Relaxed structures from a DFT study of interstitial O near the interface of amorphous Al2O3 on amorphous InGaZn4O7

They can include metastable forms and reference structures, such as a clean host or a free molecule. Learned potentials proposed many of the starting structures, and made any amorphous part.

A periodic cell (Al52Ga11In11O156Zn44), relaxed in HSE06:
274
Lattice="11 0 0 0 11 0 0 0 25.5228" pbc="T T T"
Al 3.661 1.348 0.046
Zn 3.635 4.39 0.064
Zn 0.597 1.336 0.203
O 5.577 3.887 0.167
O 8.626 7.775 0.173
Al 10.742 4.6 0.342
Zn 2.3 6.965 0.333
Zn 10.578 7.917 0.432
Zn 5.133 8.633 0.363
Ga 6.687 0.505 0.508
O 7.073 9.745 0.567
In 7.63 5.836 0.662
O 3.24 8.828 0.759
Zn 8.659 2.294 1.419
O 3.036 5.621 1.425
O 6.049 7.212 1.412
O 4.002 1.863 1.701
O 10.465 1.553 1.829
O 6.912 1.363 2.112
O 7.813 3.982 2.053
O 10.908 4.495 2.119
O 0.889 7.617 2.088
In 7.782 8.459 2.108
In 5.764 3.2 2.268
Zn 4.5 6.538 2.38
O 8.675 6.585 2.542
Zn 1.396 5.724 2.567
Zn 2.391 8.912 2.606
Zn 10.758 10.899 2.821
O 9.559 9.366 2.948
Ga 3.076 0.963 3.046
O 1.71 10.691 3.004
Zn 0.353 2.804 3.153
O 4.899 4.88 3.298
Zn 10.512 7.703 3.541
In 8.95 4.831 3.645
O 3.81 7.918 3.618
O 6.968 9.579 3.625
O 4.42 0.02 3.848
O 2.197 2.454 3.783
Zn 6.322 0.647 3.86
O 5.573 2.549 4.354
O 1.975 5.472 4.44
Zn 5.305 8.941 4.447
In 3.45 3.868 4.611
Ga 8.644 10.005 4.587
O 10.215 3.395 4.678
O 10.273 0.16 4.79
Zn 5.756 5.72 4.84
O 0.921 8.374 4.872
O 9.976 6.298 5.012
Zn 2.615 7.328 5.076
O 7.584 5.03 5.282
Zn 0.965 10.301 5.301
O 7.672 0.409 5.365
O 6.332 7.371 5.568
Zn 4.253 0.46 5.733
In 0.395 4.833 5.726
O 8.922 8.609 5.753
Zn 9.406 1.548 5.932
Ga 8.105 6.863 5.912
O 4.631 4.639 6.074
O 2.405 0.228 6.221
In 6.437 3.22 6.184
O 5.087 9.74 6.202
In 10.722 7.913 6.598
O 1.793 3.59 6.672
O 3.223 7.747 6.854
Zn 6.629 10.797 6.924
O 5.365 1.451 7.025
Zn 1.506 1.669 7.038
O 8.166 2.453 7.141
Zn 5.318 8.141 7.251
O 0.544 6.152 7.425
O 0.693 9.502 7.438
Zn 2.748 9.592 7.469
O 10.681 1.481 7.588
O 8.722 6.914 7.725
Zn 4.648 5.105 7.967
O 6.221 4.038 8.183
Zn 2.314 6.788 8.233
Zn 9.667 2.855 8.549
Ga 1.935 3.841 8.528
O 5.544 6.749 8.543
O 6.752 9.62 8.454
Zn 4.21 1.192 8.575
Zn 10.989 10.84 8.636
Zn 6.957 2.362 8.803
O 2.528 2.125 8.88
Zn 7.257 5.626 8.851
Zn 10.197 5.715 8.944
O 3.819 10.303 8.941
O 3.079 5.131 9.109
In 8.328 8.501 9.171
O 8.744 4.461 9.331
O 0.358 4.01 9.418
O 9.47 10.146 9.712
O 2.274 7.773 9.834
O 5.64 1.415 9.934
O 8.519 2.033 10.075
Zn 5.659 10.232 10.08
O 10.358 7.148 10.242
O 1.152 10.978 10.227
O 7.471 7.075 10.4
Zn 5.469 7.274 10.408
In 2.813 9.613 10.706
Ga 8.511 0.373 10.855
In 2.115 1.697 10.968
Ga 1.002 7.282 11.032
Ga 8.364 3.671 11.099
Zn 3.407 5.103 11.233
O 6.547 3.912 11.328
O 4.713 8.834 11.269
Ga 5.347 2.491 11.389
O 3.639 3.183 11.447
Zn 0.352 4.387 11.381
Zn 10.774 10.044 11.384
O 7.104 10.402 11.375
Zn 8.893 6.939 11.735
O 3.417 0.311 11.847
O 9.544 4.927 11.822
O 1.636 5.787 12.013
O 4.871 6.141 11.951
O 1.101 8.817 12.027
O 9.754 0.44 12.189
O 0.692 2.648 12.159
O 9.213 8.653 12.633
Zn 6.397 5.295 12.774
O 8.392 2.626 12.861
Zn 4.65 7.821 13.018
O 5.577 1.655 13.113
Ga 10.128 2.003 13.14
Zn 7.565 9.58 13.057
Al 4.106 0.546 13.43
O 7.933 6.224 13.604
Zn 10.816 8.568 13.636
Zn 9.59 5.262 13.773
O 2.888 7.572 13.869
Al 1.885 6.101 13.978
Ga 7.057 2.418 14.107
Zn 1.539 2.673 14.113
O 0.103 6.663 14.142
Zn 4.273 3.27 14.206
O 2.659 4.461 14.208
O 6.209 8.217 14.218
O 3.158 1.668 14.304
O 6.181 4.082 14.327
O 4.132 9.995 14.339
O 10.456 3.713 14.359
O 0.106 1.288 14.47
O 6.974 10.571 14.623
O 1.017 9.641 14.73
Al 2.658 9.039 14.787
Al 7.537 7.263 14.997
Al 5.624 9.577 15.404
Al 0.198 10.98 15.545
O 7.728 1.825 15.732
O 9.124 7.697 15.786
O 1.682 6.064 15.897
O 9.552 10.366 15.94
Al 7.936 0.093 15.968
O 4.33 5.588 16.002
Al 0.006 6.745 15.984
Al 10.692 3.703 16.075
Al 2.761 4.595 16.1
Al 5.904 4.681 16.087
O 4.768 3.132 16.155
O 1.45 3.251 16.232
O 6.807 6.33 16.281
O 2.807 8.852 16.548
O 10.072 5.342 16.555
O 4.127 8.244 16.608
O 5.293 0.026 16.668
O 6.755 8.936 16.763
O 0.847 0.467 17.025
O 7.415 4.081 17.023
Al 9.613 8.92 16.965
Al 4.877 1.714 17.141
O 0.224 8.157 17.121
O 9.829 2.781 17.242
Al 1.613 1.915 17.434
Al 7.941 2.407 17.539
Al 3.752 6.462 17.472
Al 8.575 5.282 17.56
O 7.72 0.188 17.77
Al 6.537 7.437 17.828
O 3.286 1.531 17.927
O 3.043 4.747 17.874
Al 1.691 8.628 18.096
Al 6.148 10.239 18.063
O 6.163 2.294 18.265
O 5.206 6.423 18.494
O 7.899 6.576 18.58
O 2.593 7.223 18.6
O 9.373 9.453 18.656
O 1.106 2.859 18.847
O 2.253 10.097 18.873
Al 10.224 3.037 19.091
O 9.289 4.574 19.103
O 5.992 8.777 19.075
O 8.791 1.94 19.18
Al 8.939 0.179 19.262
Al 3.367 0.368 19.27
Al 2.487 4.005 19.322
O 5.115 0.113 19.391
Al 5.781 3.101 19.754
O 0.743 8.512 19.873
Al 10.009 8.532 20.01
O 3.957 3.144 20.073
O 6.582 4.656 20.123
O 1.333 5.204 20.057
Al 8.317 5.605 20.165
Al 5.361 5.917 20.169
O 10.679 0.28 20.256
Al 2.322 6.804 20.324
Al 1.196 10.214 20.397
O 9.439 6.998 20.472
Al 5.093 8.652 20.593
O 7.756 10.81 20.57
O 3.747 5.645 20.739
O 2.458 0.504 20.799
Al 6.118 0.375 20.934
O 10.652 3.035 20.926
O 3.365 8.322 20.97
O 5.868 2.091 21.188
O 5.96 7.2 21.231
Al 0.716 4.334 21.433
O 9.571 9.196 21.617
Al 10.782 1.444 21.672
O 5.322 9.984 21.694
Al 4.19 2.679 21.862
O 8.474 5.557 22.031
O 2.321 3.701 22.092
O 1.892 6.623 22.108
Al 9.092 7.311 22.184
Al 8.453 10.496 22.216
O 0.999 10.053 22.305
O 9.265 1.148 22.508
Al 2.38 0.331 22.584
Al 3.393 5.353 22.561
Al 3.019 8.08 22.738
O 3.975 1.165 22.795
O 4.78 4.097 22.841
O 6.871 0.343 22.98
O 1.084 1.608 22.961
O 10.892 4.788 22.955
O 7.71 7.941 23.03
Al 6.042 7.247 23.112
O 4.272 6.87 23.197
Al 9.042 4.584 23.342
O 10.503 7.497 23.251
O 7.628 3.397 23.399
Al 10.674 9.309 23.351
Al 5.098 10.574 23.405
Al 7.938 1.673 23.544
O 3.289 9.851 23.482
Al 0.881 6.359 23.638
Al 1.692 3.271 23.805
O 9.026 9.964 23.871
Al 6.113 4.224 24.009
O 2.344 5.108 24.093
O 5.82 8.889 24.096
O 6.592 5.89 24.223
O 1.975 7.871 24.192
Al 7.772 8.909 24.56
O 3.057 2.747 24.792
Al 2.165 9.574 24.999
O 5.087 0.409 25.092
O 0.44 3.171 25.117
O 9.14 4.761 25.115
O 0.349 9.547 25.054
O 8.048 1.482 25.265
O 0.401 6.16 25.407
O 2.219 0.321 25.499

A periodic cell (Al52Ga11In11O156Zn44), relaxed in HSE06:
274
Lattice="11 0 0 0 11 0 0 0 25.5228" pbc="T T T"
Zn 3.545 4.364 0.019
Zn 0.577 1.345 0.146
O 5.509 3.892 0.176
O 8.547 7.726 0.151
Al 10.698 4.572 0.314
Zn 5.092 8.617 0.345
Zn 2.238 6.969 0.369
Zn 10.504 7.879 0.387
Ga 6.652 0.473 0.498
O 7.012 9.704 0.559
In 7.559 5.811 0.666
O 3.204 8.831 0.762
Zn 8.619 2.299 1.405
O 2.998 5.591 1.411
O 6.011 7.187 1.419
O 3.941 1.851 1.65
O 10.449 1.555 1.799
O 6.865 1.35 2.102
O 7.764 3.973 2.071
O 10.881 4.462 2.099
O 0.88 7.585 2.096
In 7.749 8.442 2.096
In 5.714 3.183 2.255
Zn 4.458 6.508 2.368
Zn 1.368 5.683 2.563
O 8.669 6.586 2.556
Zn 2.372 8.892 2.591
Zn 10.694 10.895 2.756
O 9.536 9.351 2.945
Ga 3.062 0.964 3.019
O 1.676 10.684 3.02
Zn 0.337 2.789 3.146
O 4.873 4.866 3.307
Zn 10.491 7.681 3.519
In 8.936 4.819 3.637
O 3.799 7.907 3.612
O 6.962 9.571 3.631
O 4.392 0.017 3.837
O 2.185 2.441 3.787
Zn 6.306 0.635 3.852
O 5.541 2.535 4.36
O 1.961 5.458 4.445
Zn 5.295 8.926 4.434
In 3.444 3.852 4.629
Ga 8.641 9.996 4.592
O 10.216 3.404 4.678
O 10.271 0.16 4.769
Zn 5.763 5.705 4.832
O 0.929 8.395 4.858
O 9.958 6.314 5.027
Zn 2.611 7.312 5.07
Zn 1.052 10.352 5.083
O 7.583 5.004 5.286
O 7.669 0.412 5.36
O 6.349 7.357 5.561
Zn 4.238 0.46 5.724
In 0.386 4.834 5.734
O 8.92 8.631 5.803
Ga 8.127 6.853 5.909
Zn 9.407 1.516 5.955
O 4.639 4.631 6.086
O 2.38 0.205 6.205
In 6.438 3.209 6.191
O 5.078 9.733 6.189
In 10.757 7.96 6.58
O 1.786 3.575 6.684
O 3.239 7.718 6.848
Zn 6.614 10.804 6.91
O 5.35 1.453 7.018
Zn 1.502 1.65 7.041
O 8.18 2.447 7.164
Zn 5.307 8.122 7.226
O 0.548 6.166 7.414
Zn 2.752 9.581 7.454
O 10.687 1.454 7.62
O 0.754 9.399 7.6
O 8.705 6.882 7.739
Zn 4.678 5.127 7.968
O 6.248 4.047 8.2
Zn 2.302 6.802 8.244
Ga 1.96 3.832 8.535
O 5.592 6.763 8.549
O 6.748 9.664 8.459
Zn 4.233 1.191 8.59
Zn 9.701 2.853 8.578
Zn 0.04 10.817 8.668
Zn 7 2.383 8.826
Zn 7.304 5.627 8.842
O 2.542 2.116 8.905
Zn 10.237 5.727 8.947
O 3.822 10.308 8.927
O 3.107 5.123 9.113
In 8.301 8.507 9.115
O 0.391 4.023 9.437
O 8.784 4.466 9.381
O 9.486 10.108 9.699
O 5.683 1.426 9.947
O 2.39 7.713 9.888
O 8.562 2.044 10.122
Zn 5.683 10.247 10.103
O 10.464 7.111 10.28
O 1.15 10.966 10.295
O 7.535 7.099 10.422
Zn 5.525 7.282 10.414
In 2.835 9.62 10.694
Ga 8.54 0.348 10.809
In 2.137 1.699 10.993
Ga 8.423 3.696 11.147
Ga 1.097 7.263 11.072
Zn 3.479 5.123 11.205
O 4.746 8.848 11.246
Ga 5.391 2.489 11.411
O 6.608 3.898 11.417
Zn 0.379 4.42 11.402
Zn 10.756 9.908 11.391
O 7.156 10.376 11.384
O 3.689 3.202 11.485
Zn 8.982 6.953 11.732
O 3.497 0.334 11.803
O 9.587 4.964 11.896
O 4.935 6.153 11.971
O 0.68 2.656 12.137
O 1.709 5.779 12.086
O 1.204 8.8 12.064
O 9.75 0.357 12.183
O 9.422 8.631 12.662
Zn 6.451 5.312 12.839
O 8.509 2.682 12.948
Zn 4.726 7.881 12.986
Zn 7.759 9.575 13.04
Ga 10.183 1.892 13.062
O 5.615 1.677 13.164
Al 4.084 0.593 13.417
O 7.983 6.255 13.672
Zn 0.02 8.601 13.738
Zn 9.636 5.307 13.864
Al 2.026 6.11 13.989
O 3.031 7.572 13.955
Ga 7.122 2.468 14.147
Zn 4.304 3.283 14.111
O 6.313 8.36 14.105
O 3.105 1.737 14.207
Zn 1.506 2.82 14.166
O 2.749 4.51 14.302
O 4.205 10.055 14.343
O 6.182 4.096 14.411
O 0.324 6.738 14.364
O 0.131 1.373 14.478
O 10.723 3.939 14.48
O 7.229 10.656 14.604
O 1.236 9.737 14.802
Al 2.83 9.016 14.946
Al 7.495 7.335 15.019
Al 5.78 9.823 15.244
Al 0.372 0.087 15.568
O 7.834 1.916 15.776
O 8.897 7.936 15.89
O 9.743 10.467 15.947
Al 8.149 0.207 15.965
O 4.555 3.245 16.155
Al 10.822 3.871 16.199
Al 3.011 4.47 16.207
Al 5.89 4.781 16.192
O 4.339 5.706 16.153
O 1.926 6.023 16.216
Al 0.31 6.716 16.171
O 6.74 6.406 16.278
O 1.551 3.354 16.404
O 5.355 0.209 16.518
O 3.093 8.524 16.615
O 10.142 5.51 16.691
O 6.222 8.919 16.697
O 7.429 4.174 17.018
Al 9.697 9.015 16.963
O 0.926 0.616 17.062
Al 4.858 1.791 17.117
O 0.305 8.254 17.057
O 9.871 2.963 17.281
Al 3.503 6.816 17.271
Al 7.972 2.54 17.544
Al 1.651 2.039 17.611
Al 8.591 5.351 17.635
O 7.774 10.974 17.694
Al 6.445 7.53 17.829
Al 1.824 8.703 17.931
O 3.317 1.548 17.971
Al 6.106 10.269 17.957
O 6.216 2.257 18.196
O 3.303 4.467 18.199
O 4.715 4.449 18.501
O 4.891 6.939 18.481
O 7.726 6.558 18.6
O 2.346 7.17 18.576
O 9.515 9.443 18.679
O 2.195 10.102 18.86
O 1.097 2.906 19.04
O 8.83 1.872 19.057
Al 10.189 3.078 19.145
O 6.232 8.905 19.129
Al 8.969 0.128 19.24
O 9.167 4.58 19.178
O 5.081 0.092 19.291
Al 3.34 0.375 19.3
Al 5.61 3.138 19.623
Al 2.475 4.043 19.854
Al 5.132 5.827 19.882
O 1.084 5.312 20.049
O 6.479 4.655 20.116
O 0.743 8.432 20.091
Al 10.006 8.492 20.065
Al 8.1 5.611 20.207
O 10.699 0.275 20.291
O 3.854 2.887 20.295
Al 2.042 6.928 20.305
O 9.323 6.987 20.468
Al 5.114 8.561 20.488
Al 1.181 10.162 20.456
O 3.546 5.508 20.639
O 7.812 10.817 20.567
Al 6.137 0.29 20.786
O 2.482 0.377 20.843
O 3.354 8.281 20.924
O 10.46 3.056 20.989
O 5.984 2.026 21.063
O 5.851 7.048 21.111
Al 0.415 4.467 21.418
O 9.554 9.183 21.649
O 5.351 9.926 21.617
Al 10.75 1.451 21.681
Al 4.467 2.5 21.912
O 2.043 3.849 21.947
O 8.359 5.561 22.055
O 1.825 6.655 22.114
Al 9.039 7.294 22.189
Al 8.426 10.477 22.233
O 0.965 10.055 22.388
Al 3.28 5.31 22.482
Al 2.378 0.292 22.612
O 9.265 1.111 22.564
Al 3.005 8.039 22.703
O 4.029 1.072 22.826
O 4.702 4.012 22.843
O 1.106 1.618 22.909
O 6.86 0.293 23.012
O 10.725 4.867 22.993
Al 5.989 7.161 22.998
O 7.624 7.938 22.959
O 4.225 6.782 23.126
O 10.438 7.493 23.286
O 7.543 3.36 23.419
Al 8.911 4.598 23.375
Al 10.622 9.3 23.372
Al 5.108 10.504 23.354
O 3.286 9.791 23.458
Al 7.91 1.64 23.554
Al 0.831 6.36 23.645
Al 1.644 3.264 23.705
O 8.97 9.915 23.898
Al 6.034 4.206 24.013
O 2.276 5.06 24.045
O 5.764 8.824 24.072
O 6.555 5.86 24.189
O 1.968 7.833 24.203
Al 7.686 8.859 24.525
O 3.008 2.716 24.717
O 0.394 3.162 25.049
Al 2.132 9.535 24.966
O 5.059 0.359 25.089
O 0.313 9.501 25.083
O 9.064 4.72 25.154
O 8.021 1.458 25.279
O 2.18 0.3 25.416
O 0.36 6.14 25.415
Al 3.631 1.322 25.503

A periodic cell (Al52Ga11In11O156Zn44, charge -2), relaxed in HSE06:
274
Lattice="11 0 0 0 11 0 0 0 25.5228" pbc="T T T"
Al 3.605 1.335 0.021
Zn 3.55 4.386 0.008
Zn 0.535 1.316 0.131
O 5.501 3.877 0.169
O 8.525 7.752 0.172
Al 10.677 4.572 0.312
Zn 10.479 7.892 0.296
Zn 2.21 6.984 0.392
Zn 5.08 8.628 0.373
Ga 6.632 0.489 0.495
O 6.962 9.716 0.585
In 7.559 5.818 0.665
O 3.195 8.841 0.767
Zn 8.614 2.273 1.414
O 2.99 5.594 1.408
O 6.002 7.186 1.428
O 3.953 1.836 1.685
O 10.433 1.53 1.802
O 6.868 1.341 2.107
O 7.765 3.963 2.053
O 10.861 4.453 2.099
O 0.894 7.577 2.093
In 7.748 8.445 2.101
In 5.711 3.172 2.254
Zn 4.45 6.497 2.368
O 8.646 6.574 2.547
Zn 1.357 5.674 2.555
Zn 2.367 8.896 2.604
Zn 10.745 10.873 2.784
O 9.539 9.352 2.927
O 1.691 10.674 3.015
Ga 3.062 0.939 3.052
Zn 0.334 2.763 3.129
O 4.847 4.843 3.296
Zn 10.488 7.679 3.501
In 8.941 4.802 3.618
O 3.806 7.905 3.602
O 6.964 9.579 3.624
O 2.177 2.432 3.777
O 4.405 0.003 3.862
Zn 6.31 0.634 3.871
O 5.58 2.528 4.349
O 1.958 5.446 4.428
Zn 5.312 8.901 4.434
In 3.42 3.833 4.648
Ga 8.644 9.999 4.573
O 10.211 3.366 4.664
O 10.275 0.147 4.764
Zn 5.759 5.662 4.81
O 0.901 8.358 4.851
O 9.961 6.269 4.988
Zn 2.591 7.312 5.034
O 7.585 4.981 5.263
Zn 0.965 10.291 5.287
O 7.692 0.41 5.367
O 6.332 7.32 5.527
In 0.384 4.798 5.71
O 8.912 8.589 5.724
Zn 4.273 0.391 5.767
Zn 9.439 1.522 5.944
Ga 8.107 6.831 5.878
O 4.651 4.599 6.073
O 2.418 0.186 6.218
In 6.463 3.176 6.183
O 5.191 9.712 6.19
O 1.826 3.557 6.63
In 10.711 7.904 6.575
O 3.25 7.75 6.787
O 5.397 1.427 7.012
Zn 6.687 10.78 6.957
Zn 1.551 1.633 7.053
O 8.225 2.456 7.155
Zn 5.313 8.11 7.223
O 0.554 6.14 7.367
O 0.652 9.52 7.401
Zn 2.693 9.543 7.516
O 10.723 1.45 7.589
O 8.724 6.888 7.69
Zn 4.706 5.088 7.954
Zn 2.352 6.737 8.141
O 6.281 4.04 8.171
Ga 1.976 3.824 8.497
O 5.586 6.747 8.53
O 6.861 9.649 8.51
Zn 4.281 1.182 8.596
Zn 9.751 2.852 8.576
Zn 0.046 10.837 8.69
Zn 7.075 2.401 8.825
Zn 7.309 5.64 8.841
O 2.582 2.121 8.879
Zn 10.215 5.712 8.901
O 3.866 10.297 8.877
O 3.111 5.137 9.027
In 8.44 8.491 9.198
O 0.358 3.998 9.311
O 8.773 4.473 9.37
O 2.185 7.933 9.583
O 9.534 10.169 9.761
O 5.752 1.442 9.917
O 8.62 2.07 10.13
O 10.325 7.232 10.105
Zn 5.748 10.235 10.126
O 1.193 -0.001 10.289
O 7.528 7.087 10.42
Zn 5.55 7.246 10.409
In 2.857 9.619 10.65
Ga 1.016 7.317 10.848
Ga 8.587 0.397 10.877
In 2.208 1.715 11.011
Ga 8.448 3.726 11.159
O 4.742 8.807 11.197
Zn 0.369 4.397 11.325
Zn 3.443 5.157 11.251
Ga 5.437 2.532 11.358
O 3.739 3.242 11.385
O 6.626 3.956 11.362
O 7.186 10.431 11.44
Zn 10.827 10.005 11.489
O 3.656 0.333 11.636
O 1.653 5.785 11.643
Zn 8.957 6.948 11.763
O 9.612 5.002 11.883
O 4.946 6.154 11.99
O 1.228 8.756 11.967
O 0.684 2.639 12.061
O 9.782 0.418 12.269
O 9.465 8.64 12.638
Zn 6.481 5.305 12.829
O 8.437 2.65 12.9
Zn 4.762 7.899 12.984
O 5.645 1.721 13.116
Ga 10.182 2.019 13.146
Zn 7.851 9.663 13.099
Al 4.163 0.613 13.275
O 8.007 6.255 13.627
Zn 0.083 8.51 13.734
O 3.061 1.774 13.843
Zn 9.786 5.448 13.94
O 3.078 7.629 13.984
Zn 1.514 2.832 14.077
Zn 4.294 3.292 14.078
O 6.347 8.417 14.078
Ga 7.125 2.42 14.162
O 10.602 3.754 14.241
O 4.288 10.136 14.237
O 2.728 4.548 14.299
O 6.197 4.077 14.43
O 0.397 6.694 14.431
Al 2.153 6.218 14.462
O 1.29 9.862 14.542
O 0.085 1.413 14.584
O 7.229 10.717 14.653
Al 7.58 7.416 14.929
Al 2.872 9.161 14.869
Al 5.78 9.831 15.277
Al 0.373 0.02 15.536
O 9.068 7.971 15.631
O 7.81 1.933 15.822
O 4.339 2.978 16.046
Al 10.728 3.611 15.985
O 9.737 10.465 15.989
Al 8.155 0.205 16.058
Al 6.104 4.915 16.082
Al 3.032 4.253 16.235
O 4.414 5.506 16.153
O 6.773 6.538 16.188
O 1.484 3.24 16.275
O 10.122 5.261 16.304
O 1.968 6.075 16.276
Al 0.228 6.706 16.395
O 3.338 8.845 16.493
O 5.33 0.176 16.581
O 0.603 8.504 16.726
O 6.383 8.945 16.711
Al 9.841 8.902 16.905
O 1.05 0.498 17.004
O 7.559 4.321 17.002
Al 4.803 1.746 17.163
O 9.899 2.821 17.265
Al 8.003 2.656 17.539
Al 3.486 6.266 17.542
Al 1.619 1.982 17.567
Al 8.84 5.581 17.632
Al 2.089 8.799 17.688
O 7.724 0.009 17.782
Al 6.384 7.479 17.801
O 10.106 7.035 17.878
O 3.277 1.533 18.045
O 3.099 4.565 18.043
Al 6.082 10.251 17.986
O 6.144 2.46 18.15
O 5.001 6.539 18.471
O 7.644 6.541 18.629
O 2.461 7.29 18.554
O 9.6 9.474 18.602
O 2.2 10.022 18.912
O 1.086 2.895 18.984
O 8.771 1.905 19.104
Al 10.201 3.055 19.123
O 9.232 4.599 19.139
O 5.926 8.825 19.075
Al 8.977 0.099 19.256
O 5.102 0.17 19.34
Al 3.312 0.319 19.32
Al 10.154 7.986 19.399
Al 2.501 4.099 19.617
Al 5.739 3.075 19.732
O 1.141 5.321 20.041
O 6.438 4.649 20.118
Al 5.212 5.912 20.099
O 0.702 8.319 20.141
O 3.96 3.051 20.191
Al 8.139 5.613 20.178
O 10.668 0.301 20.284
Al 2.036 6.996 20.29
Al 1.068 10.087 20.438
O 9.265 7.016 20.468
O 3.58 5.551 20.637
Al 5.033 8.623 20.575
O 7.782 10.783 20.578
O 2.403 0.4 20.821
Al 6.141 0.312 20.866
O 10.504 3.063 20.971
O 3.316 8.305 20.979
O 5.965 2.043 21.156
O 5.852 7.149 21.2
Al 0.506 4.436 21.407
Al 10.738 1.458 21.671
O 5.296 9.971 21.656
O 9.564 9.219 21.766
Al 4.355 2.573 21.883
O 2.115 3.801 21.995
O 8.335 5.593 22.028
O 1.83 6.633 22.126
Al 9.059 7.46 22.132
Al 8.437 10.48 22.249
O 0.974 10.034 22.375
Al 3.26 5.323 22.488
Al 2.339 0.291 22.577
O 9.241 1.143 22.552
Al 2.97 8.044 22.743
O 3.969 1.114 22.785
O 4.699 4.048 22.842
O 1.067 1.608 22.937
O 6.829 0.322 22.997
O 10.755 4.854 22.964
O 7.624 7.95 23.015
Al 5.982 7.207 23.078
O 4.211 6.801 23.156
Al 8.923 4.648 23.332
O 10.42 7.49 23.333
Al 10.579 9.323 23.337
O 7.546 3.393 23.407
Al 5.066 10.546 23.38
Al 7.889 1.667 23.542
O 3.265 9.819 23.483
Al 0.811 6.357 23.644
Al 1.631 3.259 23.732
Al 6.037 4.215 24.011
O 8.933 9.991 23.983
O 2.265 5.068 24.066
O 5.739 8.855 24.092
O 6.525 5.875 24.227
O 1.944 7.843 24.224
Al 7.676 8.896 24.55
O 2.992 2.723 24.748
Al 2.113 9.555 24.979
O 5.037 0.401 25.08
O 0.373 3.154 25.066
O 9.062 4.755 25.122
O 0.297 9.538 25.066
O 7.98 1.492 25.27
O 0.348 6.136 25.425
O 2.167 0.307 25.471
